DFT results

With ωB97M-V//ωB97X-D3(BJ), we obtain for the oxidative addition IrH(PF3)3(g) + HI(g) → IrH2I(PF3)3(g) (remark: this method missed its lab check on transition metals' reaction enthalpies) a molar reaction enthalpy ΔrH at T = 298 K of -169.5 kJ/mol, a ΔrG(100 °C, 1 bar) of -105.9 kJ/mol, a ΔrG(200 °C, 1 bar) of -88.1 kJ/mol, a ΔrG(300 °C, 1 bar) of -70.3 kJ/mol and a ΔrG(400 °C, 1 bar) of -52.5 kJ/mol. Calculations on C on Al's site next to Ge on Al's site in alpha-Al2O3 (R-3c) (charge -1, spin 1/2, about C3 symmetry, nucleus: O with 4 Al at 1.84 to 1.98 Å, 4.13 Å from the atom with the most spin, mean of 3 alike) with r2SCAN on HSE06 geometries (remark: this charge is never the stable one; in a test radical the isotropic part was over 25% off the all-electron value) yield an a_iso(¹⁷O) of -4.61 MHz and an axial component of the ¹⁷O hyperfine tensor, (A∥ − A_iso)/2 of -0.72 MHz. Calculations on Pt substituting for Ge in rutile GeO2 (charge +1, spin 1/2, about D2h symmetry, nucleus: Ge with 6 O at 1.87 to 1.93 Å, 3.47 Å from the atom with the most spin, mean of 4 alike) with DD-PBE0 on HSE06 geometries yield a nuclear quadrupole coupling constant CQ of ⁷³Ge of 18.8 MHz and an atomic spin population (Voronoi partitioning) of -0.001 electrons. Calculations on Ge on Zr's site next to interstitial F in monoclinic ZrO2 (P21/c) (charge 0, spin 1/2, about C1 symmetry, nucleus: Ge with 4 O at 1.80 to 1.83 Å, part of the defect, 3.57 Å from the atom with the most spin) with DFT-HSE06 (remark: a lower, rearranged state exists; the isotropic part lacks core polarization) yield an isotropic component of the germanium-73 hyperfine tensor of 0.13 MHz and a uniaxial part (A∥ − A_iso)/2 of the Ge-73 hyperfine tensor of -0.04 MHz. Calculations on a C atom (in C5H5Mg; bonded to H, 2 C and Mg; one of 5 alike) of the adsorbed product of the step MgCp2 → Mg(C5H5)* + C5H5* on pristine p(2×2)-reconstructed Ge(100) with buckled dimers (at a coverage of 0.78/nm²) with r2SCAN on r2SCAN+rVV10 geometries (remark: the product may have lower forms) yield a Bader effective charge of carbon in the ground state of -0.24 e, a Bader atomic charge q(C) in the core-hole final state, hole charge counted of -1.30 e, a change in adsorbate Bader electron population from the ground state to the core-hole state (overestimates electron transfer) of 0.19 and an initial-state C 1s CLS range over like atoms (max − min) of 0.07 eV. With optB88-vdW//rev-vdW-DF2, we obtain for the reaction Co2(CO)8(g) + SiH2I2(g) → Co2Si(s) + 8 CO(g) + 2 HI(g) (remark: this method missed its lab check, putting depositions too far uphill) a reaction energy (electronic) of 6.32 eV, a reaction free energy at 200 °C with each gas at 1 bar of 0.41 eV, a reaction free energy at 300 °C with each gas at 1 bar of -0.71 eV and a reaction free energy at 400 °C with each gas at 1 bar of -1.81 eV. With transition-state theory with Eckart tunneling on r2SCAN-D4//ωB97X-D3(BJ), we obtain for the gas-phase ligand-exchange reaction SiH2I2 + SiH(CH3)3 → SiH3I + SiI(CH3)3 (remark: not checked against measurements; part of the path wasn't followed, so the barrier may be higher) a log10 of the high-pressure-limit rate constant (cm³ molecule⁻¹ s⁻¹) at 100 °C of -32.7, a log10 of the high-pressure-limit rate constant (cm³ molecule⁻¹ s⁻¹) at 200 °C of -28.8, a log10 of the high-pressure-limit rate constant (cm³ molecule⁻¹ s⁻¹) at 300 °C of -26.3 and a log10 of the high-pressure-limit rate constant (cm³ molecule⁻¹ s⁻¹) at 400 °C of -24.5. Calculations on the N primary knock-on atom (PKA) in GaN (P63mc) (B4 (wurtzite) structure, knock-on atom with 4 bonds to Ga, 192-atom box at 0 K, knock-on direction [-1 0.57 0.43 0.55], 33° from aiming at a first neighbour, Ga atom at forward distance 1.6 Å and lateral offset 1.1 Å, one simulation with 17.2 eV initial kinetic energy) with RPBE on r2SCAN geometries (remark: not checked against measurements) yield a highest potential energy of any trajectory frame, referenced to the ideal crystal of 13.33 eV. Calculations on an O atom (bonded to 2 In and 2 Zn; 2.26 Å from the defect) at interstitial H (charge -1; as a hydroxyl; nearest metals Zn at 2.5 Å, Zn at 2.7 Å, In at 2.8 Å, In at 2.8 Å and In at 2.9 Å) in amorphous indium-zinc oxide (5:1 In:Zn) with HSE06 on r2SCAN geometries (remark: such values missed their lab check; a learned potential made the glass; it may ionize in a larger cell; metals trap two of the electrons, and in HSE06 such forms are almost never as stable as charge +1) yield an oxygen-17 quadrupolar coupling C_Q of 4.34 MHz. Calculations on nickel at the coincidence-lattice interface between Mo(110) and the N-terminated (000-1) face of wurtzite-structure AlN (Γ = 1/0.84 atoms/nm², 6:5 interface supercell, twisted by 19.5°, AlN lattice strained 1.4% and -0.6%) with DFT-r2SCAN (remark: not checked against measurements; an idealized interface, with no sites tried inside the AlN) yield a solute binding energy at the most stable site relative to a substitutional site in bulk Mo, negative if bound of -1.02 eV. Calculations on an O atom (neighbours Ga at 1.91 Å (which has 4 O), Ga at 1.95 Å (4 O), In at 2.15 Å (5 O); 1.7 Å from the defect) at an O vacancy (charge +2; the missing O was bonded to 1 In and 2 Ga; nearest metals Ga at 1.8 Å, In at 2.1 Å, Ga at 2.6 Å, Ga at 3.2 Å and In at 3.3 Å) in amorphous indium-gallium oxide (1:2 In:Ga) with r2SCAN with half a core hole (remark: such values missed their lab check; a learned potential made the glass; includes a lasting rearrangement of the glass) yield a ΔE_onset (O K-edge XAS, relative to the same atom without the defect) of 0.00 eV and an O K-edge NEXAFS centroid shift referenced to the same atom without the defect of 0.18 eV. With DD-RSH-CAM, we obtain for Cr substituting for C in Si2CN4 (Aea2) a nearest-neighbour Cr–N distance, charge state +2 of 1.79 angstrom, a displacement of Cr from the lattice site in charge state +2 of 1.36 angstrom, a nearest-neighbour Cr–N distance, charge state +1 of 1.70 angstrom, a displacement of Cr from the lattice site in charge state +1 of 1.08 angstrom, a nearest-neighbour Cr–N distance, charge state 0 of 1.65 angstrom and a displacement of Cr from the lattice site in charge state 0 of 1.03 angstrom. With DFT-r2SCAN, we obtain for Mg at the Mo(110)/bcc Ta(110) coincidence interface (solute on the most open Mo site, 0.63 nm² per solute atom, 9:8 surface-cell match, 19.5° rotation, Ta strain 1.1% and 1.1%) (remark: not checked against measurements; an idealized interface, with no sites tried inside the Ta; an atom of the conductor has entered the other material) a segregation energy relative to a substitutional site in bulk Mo (negative = favorable segregation) of 0.46 eV. Calculations on a shorted capacitor of polar (Pca21) Hf0.5Zr0.5O2 (001) between Si-ended CoSi2(001) electrodes (8 cation planes thick, ordered alloy, fluorite-type CoSi2 strained to fit the film, abrupt single-domain model, polarization counted from cubic fluorite, with 1/2 O removed for each outermost cation at its top interface, polarized toward the top interface, at the interface that the polarization points away from) with r2SCAN+rVV10 (remark: not checked against measurements; the electrode is strained by up to 5.1%) yield an out-of-plane separation Δz between the film's outermost cations and the electrode's terminating plane of 2.84 angstrom, a buckling of the first electrode layer of 0.10 angstrom, a Q_Bader/A of the electrode's nearer half of 4.15 e/nm², a mean QTAIM charge of the outermost O atoms in the film of -1.50 e and a largest outward offset of the film's O from its terminal cation layer of 1.22 angstrom. With r2SCAN+rVV10//rev-vdW-DF2, we obtain for SiI3OC(CH3)(CHC(CH3)(O)) adsorbed on Ni/Si-terminated NiSi(010) (axes b < a < c) (remark: the same calculation in rev-vdW-DF2 missed its lab check on binding energies; a lower, chelated state may have been missed) a free energy of adsorption with harmonic vibrational contributions at 200 °C and 10 Pa of -1.70 eV, a free energy of adsorption with harmonic vibrational contributions at 300 °C and 10 Pa of -1.35 eV and a free energy of adsorption with harmonic vibrational contributions at 400 °C and 10 Pa of -1.01 eV. Calculations on HCOO adsorbed on the (10-15) surface of ruthenium precovered with 1.2 dmbd per nm² (1.69 nm² cell, dmbd: 2,3-dimethylbutadiene) with r2SCAN+rVV10//rev-vdW-DF2 (remark: the same calculation in rev-vdW-DF2 missed its lab check on clean surfaces; the clean surface's cell may differ in width) yield a change in adsorbate binding energy from the clean surface (positive = weakened, negative = strengthened) of -0.01 eV. With DFT-r2SCAN, we obtain for iodine-doped P6₃mc ZnO with 1.39% substitution on the oxygen sublattice (5.9×10²⁰ dopant atoms/cm³) (periodic arrangement of neutral dopant atoms, cell size and shape as in the undoped r2SCAN bulk) (remark: not checked against measurements) a mean lattice strain Δa/a on cell relaxation of 0.464 %, a (c − c₀)/c₀ expected on cell optimisation of 0.522 %, an eigenstrain perpendicular to the c axis of 0.435 %, a (Δa/a)/N_dopant of 7.89 Å^3 and a theoretical energy gap change attributable purely to doping-induced lattice strain of -0.022 eV. Calculations on C on O's site next to La on Hf's site in monoclinic HfO2 (P21/c) (on the O site with 3 Hf neighbours at a mean 2.08 Å, net spin 1 μB at charge +2 and 2 μB at charge +1, in a metastable form at charge +1) with DD-r2SCAN (remark: it has rearranged away from the named sites; one charge is never the lowest (negative U); the host also self-traps holes; such values missed their lab check) yield an Eem^vert (h⁺ capture, initial q = +1) of 3.34 eV and a vertical optical ionization energy, hole to the valence band, initial charge state +2 of 5.52 eV. With r2SCAN+rVV10, we obtain for a 4-atom Pd cluster on Al(111) (lowest form found, unreacted with the surface) (remark: this method missed its lab check; a larger cell may hold a lower, longer shape; rests on an intact structure that is metastable against reacting with the surface; this method wrongly makes the bulk metal magnetic) an energy per atom relative to the bulk metal of -0.34 eV. With rev-vdW-DF2, we obtain for H adsorbed as a single atom on CoAl(110) with Al/Co termination and 6.6 Al(CH3) units per nm² preadsorbed (0.91 nm² surface supercell) (remark: this method missed its lab check on clean surfaces) a ΔEf (vs. H2(g)) of -0.47 eV and a change in adsorbate binding energy from the clean surface (positive = weakened, negative = strengthened) of 0.27 eV. With DD-r2SCAN, we obtain for a pair made of the F vacancy and Na substituting for Ca in fluorite CaF2 (lowest-energy configuration for each charge state) (remark: not checked against measurements) a V_rel (q = +1, EF = VBM) of 0.8 Å^3 and a V_rel (q = +1, EF = CBM) of 12.1 Å^3. Calculations on a silicon dangling bond with two silicon back bonds and one oxygen back bond near the interface of lanthanum-doped HfO2 on SiO2/Si(001) (0.5 Å into the Si from interface 1, the upper (001) face of Si against SiO2, total charge +1, reaction: Si-H → bare Si + H in a nearby bond) with HISS + transition-state theory with a kT/h prefactor (remark: one path at one site in one model; the same calculation in HSE06 missed its lab check) yield a log10 of the ZPE-corrected reverse rate constant in s⁻¹ at 125 °C of 5.1 and a log10 of the ZPE-corrected reverse rate constant in s⁻¹ at 400 °C of 8.5. With one-shot HSE06 on r2SCAN+rVV10 orbitals and geometries, we obtain for an unsupported 6-cation-layer slab model of the rutile (P42/mnm) TiO2 (110) surface (2×1 cell with bare faces: 1 Sr substituted for Ti, 1 V_O, 38 Å² cell, dopant layer = 2nd cation layer from the surface) (remark: not checked against measurements) a solution energy (taking up rock-salt SrO and giving off rutile TiO2) of 0.581 eV per Sr. With RPBE//rev-vdW-DF2, we obtain for MoOF4(a) → MoOF3(a) + F(a) on the Mo(110) surface with a preadsorbed oxygen density of 10.7 atoms/nm² (1.12 nm² surface supercell) (remark: this method puts whole depositions too far uphill; the layer rearranges into a higher form than its reference, and a lower one may exist; an adsorbed state may be short-lived; the layer has a lower arrangement that the search missed) a reaction energy for separately adsorbed reactants and products of -0.71 eV.